Crystal	Symmetry	Case	Theory	Remark	Result
amorphous indium gallium zinc oxide with an atomic ratio of In:Ga:Zn = 1:4:1	-	O atom (bonded to 1 In, 1 Ga and 1 Zn; 3.42 Å from the defect) at an O vacancy (charge +2; the missing O was bonded to 1 In, 1 Ga and 1 Zn; nearest metals Ga at 2.0 Å, Zn at 2.3 Å, In at 2.8 Å, Ga at 3.1 Å and Zn at 3.1 Å)	HSE06 on r2SCAN geometries	such values missed their lab check; a learned potential made the glass; includes a lasting rearrangement of the glass	¹⁷O NMR quadrupolar coupling parameter C_Q 6.05 MHz
free-standing (001) slab of monoclinic (P21/c) HfO₂ with 6 cation layers	-	2×1 supercell, non-passivated, 1 La_Hf and 1 F_O in each 53 Å² cell, dopants placed in the interior (middle) layers	r2SCAN+rVV10	not checked against measurements; the k-mesh can miss a band edge	ionisation energy I measured to the upper of the slab's two vacuum levels 7.41 eV; lower of the two faces' vacuum levels minus the valence band edge energy 7.06 eV; electron affinity (EA) at the higher-vacuum-level face 3.49 eV; electron affinity χ at the face with the lower vacuum level 3.14 eV; calculated VBM–CBM gap (counting any surface states) 3.9 eV
interstitially incorporated B in amorphous TiN	-	atom relaxed after insertion at the largest voids, unweighted mean over sites	RPBE on r2SCAN geometries	the same calculation in r2SCAN missed its lab check; a learned potential made the glass; some hops don't start from their lowest state; an estimate, as the glass settled further at some sites; single hops understate the barrier to diffusion	insertion energy at the transition state of the easiest hop, with respect to bulk B 1.57 eV
indium zinc oxide (amorphous, 2 In per 1 Zn)	-	O atom (bonded to 3 In and 1 Zn; 3.72 Å from the defect) at an O vacancy (charge +2; the missing O was bonded to 3 In; nearest metals In at 2.1 Å, In at 2.5 Å, In at 2.8 Å, Zn at 3.0 Å and Zn at 3.3 Å)	r²SCAN	such values missed their lab check; a learned potential made the glass; includes a lasting rearrangement of the glass	¹⁷O NMR quadrupolar coupling parameter C_Q 3.46 MHz; quadrupolar asymmetry 0.55
elementary step CH₃NCH₂* → CH₃N* + CH₂* on CoSi₂(110) with mixed Co/Si termination	-	-	rev-vdW-DF2	this method missed its lab check	barrier height from the adsorbed reactant to the transition state 0.83 eV; Ea,app (from the gas-phase reactant) -1.06 eV
O vacancy in amorphous In–Ta–O with a cation ratio In:Ta of 5:1	-	EF = E_CBM, μ = ½E(O₂)	HSE06	a learned potential made the glass; not checked against measurements; single trapped electrons weren't searched, and may be lower in hybrids	formation energy standard deviation among defect sites, charge +2 0.82 eV
elemental Fe in bulk form	Im-3m	etch reaction Fe(s) + 2 Hhfac(g) → Fe(hfac)2(g) + H2(g)	RPBE//r2SCAN+rVV10	only r2SCAN+rVV10 has a lab check's verdict	overall reaction energy per atom removed 0.05 eV
bare 4H-SiC(11-20)	-	surface C atom (bonded to 3 Si, and to C of the adsorbate; 0.1 Å above the adsorbate-free surface's top heavy atom) beside intact adsorbed pyridine, coverage 0.93 per nm²	r2SCAN on r2SCAN+rVV10 geometries	-	Bader atomic charge q(C) in the electronic ground state -2.06 e; atoms-in-molecules (AIM) charge on C with the core vacancy present and its charge counted -1.99 e
HZO	Pc, no. 7	Al–La complex (Al_Zr–La_Zr), ordered alloy, lowest-energy configuration for each charge state	HSE06	not checked against measurements	relaxation volume ΔV_rel of the -2 charge state, Fermi energy at the valence band edge 9.4 Å³; relaxation volume for q = -2, EF at the CBM 6.0 Å³; ∂E^f/∂ε_biax, (001) plane, tensile ε > 0, q = -2, EF = VBM -149 meV/%; formation energy strain slope, uniaxial tension ∥ [100], q = -2, EF − E_VBM = 0 -1 meV/%
CH₃OH adsorbed on Ti₅Si₃(0001) exposing both Si and Ti atoms	-	-	r2SCAN+rVV10//rev-vdW-DF2	the same calculation in rev-vdW-DF2 missed its lab check; run without spin, with rev-vdW-DF2's change with spin added; the program warned about an electronic state	chemisorption or physisorption energy (negative if bound) -1.19 eV; energy of formation from CH₄(g), H₂O(g) and H₂(g) 0.09 eV
amorphous Ga-Zn oxide (Ga:Zn = 5:1)	-	O atom (bonded to 2 Ga and 1 Zn; 2.69 Å from the defect) at an O vacancy with one H 2.2 Å away (charge -1; as H on metal; the missing O was bonded to 2 Ga and 1 Zn; the metals nearest to the vacant site are Ga at 1.4 Å, Ga at 1.6 Å, Zn at 2.4 Å, Ga at 2.7 Å and Zn at 3.1 Å)	LAK on r2SCAN geometries	such values missed their lab check; a learned potential made the glass; metals trap two of the electrons	¹⁷O NMR quadrupolar coupling parameter C_Q 5.15 MHz
gallium zinc oxide (amorphous, 1 Ga per 2 Zn)	-	O atom (bonded to 3 Ga; 2.93 Å from the defect) at an O vacancy holding one H (charge -1; as H on metal; the missing O was bonded to 1 Ga and 3 Zn; nearest metals Ga at 1.7 Å, Zn at 1.9 Å, Zn at 2.1 Å, Zn at 2.3 Å and Ga at 3.5 Å)	HSE06 on r2SCAN geometries	such values missed their lab check; a learned potential made the glass; metals trap two of the electrons, and in HSE06 such forms are almost never as stable as charge +1	¹⁷O NMR quadrupolar coupling parameter C_Q 5.95 MHz
CuCl(110)	-	reaction Cu* + CO(g) → Cu(CO)* at a top Cu atom (originally bonded to 3 Cl), 1.60 nm² cell	rev-vdW-DF2//r2SCAN+rVV10	not checked against measurements; the whole slab distorted, so it may not be the real surface	reaction energy for uptake of the ligand -0.96 eV
O vacancy near the interface of SiO₂ on polar Al₀.₂₅Ga₀.₇₅N surfaces	-	2.7 Å into amorphous SiO₂ from interface 2 (N face, (0001̄), of Al₀.₂₅Ga₀.₇₅N), site bonded to 2 Si	HSE06	one site in one model; includes a wider rearrangement of the stack; not converged with the cell's size; this method missed its lab check; includes rebonding	mass-weighted structural difference between the equilibrium geometries in charge states +2 and 0 15.3 amu^½ Å
the gas-phase abstraction MoBr4 + SiCl3 → MoBr3 + SiBrCl3	-	-	r2SCAN-D4//ωB97X-D3(BJ)	the same calculation in ωB97M-V missed its lab check on activation energies	activation enthalpy ΔH‡ at 298 K (quartet pathway, relative to isolated reactants) -1.7 kJ/mol
cubic indium(III) oxide	-	Mo–F complex (Mo_In–Fᵢ), charge 0, spin 1, on the In site with 6 O at a mean 2.19 Å, about C1 symmetry, nucleus: In with 6 O at 2.13 to 2.23 Å, 3.4 Å from the atom with the most spin	HSE06	the isotropic part lacks core polarization	smallest-magnitude principal component of the indium-115 hyperfine interaction 90.7 MHz; indium-115 hyperfine tensor eigenvalue with the second-largest absolute value 90.7 MHz; largest-magnitude principal value of the ¹¹⁵In hyperfine tensor 95.9 MHz
interstitial H atom near the interface of Si₃N₄ with GaN(11̄00)	-	in GaN, 0.0 Å from interface 2, +1 charge state attached to 1 N, -1 charge state attached to 1 Si	TASK	one site in one model; one charge is only metastable; the defect moves or rebonds away from this site; the H stays a proton, with its electrons on the stack's own atoms; its depth differs with its charge; the same calculation in HSE06 missed its lab check	Fermi level position above the GaN VBM where the stable charge state changes between +1 and 0 3.87 eV
Re monomer on Hf(0001)	-	-	r2SCAN+rVV10	this method missed its lab check on barriers; the program warned about an electronic state; the slab's magnetism may be an artefact	lowest hopping diffusion barrier 0.157 eV
gallium zinc oxide (amorphous, 2 Ga per 1 Zn)	-	O atom (bonded to 2 Ga and 1 Zn; 2.58 Å from the defect) at an O vacancy holding two H (charge 0; as two H on metals; the missing O was bonded to 2 Ga and 1 Zn; nearest metals Ga at 1.7 Å, Zn at 1.8 Å, Ga at 2.1 Å, Ga at 3.0 Å and Ga at 3.3 Å)	HSE06 on r2SCAN geometries	such values missed their lab check; a learned potential made the glass	¹⁷O NMR quadrupolar coupling parameter C_Q 5.73 MHz
monoclinic HfO2	P21/c	Sr on Hf's site next to interstitial Li, net spin 1 μB at charge 0 and 0 μB at charge -1, in a metastable form at charge -1	HSE06 + one-dimensional multiphonon theory	one charge is never the lowest (negative U); the host also self-traps holes; from an extrapolated curve; near or past the s-wave limit, so it only shows fast capture; such values missed their lab check badly, and real capture can be far faster	hole-capture cross section of the -1 charge state at 300 K, direct multiphonon process 2.4e-14 cm²; hole-capture cross section of the -1 charge state at 150 K, direct multiphonon process 4.3e-14 cm²; hole-capture cross section of the -1 charge state at 450 K, direct multiphonon process 1.7e-14 cm²; hole capture coefficient Cp at 300 K by direct multiphonon capture, initial charge state -1 1.6e-07 cm³/s; local Arrhenius activation energy of the cross-section for capturing a hole at charge -1, near 300 K -0.02 eV
θ-tantalum mononitride	-	vacancy-assisted diffusion of substitutional Re on Ta sites, path: the lowest for long-range travel within one plane	PBEsol	not checked against measurements	diffusion barrier 3.71 eV
gallium(III) nitride	-	P–N complex (P_N–Nᵢ), charge +1, C1 symmetry, local vibrational mode: the 5th highest of 6 found about its light atoms, in a phonon gap	r²SCAN	-	fraction of the mode's kinetic energy on one N atom 1.74 Å from the defect P atom 0.47; fraction of the mode's kinetic energy on one N atom 1.78 Å from the defect P atom 0.19; fraction of the mode's kinetic energy localized on the defect's N atom 0.07; fraction of the mode's kinetic energy localized on the defect's P atom 0.04; kinetic energy fraction of the mode localized on a Ga neighbor at 1.93 Å from the defect N 0.04; kinetic energy fraction of the mode localized on a Ga neighbor at 2.53 Å from the defect P 0.03
antipolar orthorhombic (Pbca) HfO2 with Gd on 12.5% of the cation sites, Si on 6.25% of the cation sites and compensating vacancies on 3.12% of the O sites	-	stress-free, one quasi-random Hf26Gd4Si2O62 cell	LDA	not checked against measurements	pseudocubic short-axis length 4.992 Å; intermediate pseudocubic lattice parameter 5.015 Å; longest pseudocubic lattice constant 5.223 Å
antipolar orthorhombic Pbca Hf₀.₇₅Zr₀.₂₅O₂ with a scandium cation fraction of 12.5% and a compensating oxygen-vacancy concentration of 3.12% of O sites	-	no applied stress, one SQS realization with cell contents Hf₂₁Zr₇Sc₄O₆₂	r2SCAN+rVV10	-	effective coordination number of oxygen 3.4; mean bond distance of O to its bonded neighbours 2.130 Å